{"compound": "wurtzite GaN with Gd on 8.33% of the cation sites", "system": "(0001) film at +2% biaxial strain, one quasi-random Ga44Gd4N48 cell, single domain", "method": "r2SCAN", "remark": "not checked against measurements", "piezoelectric stress constant e33 [C/m²]": 1.27, "piezoelectric stress constant e31 [C/m²]": -0.28, "piezoelectric stress constant e15 [C/m²]": -0.17, "effective e31 of a clamped film [C/m²]": -0.68}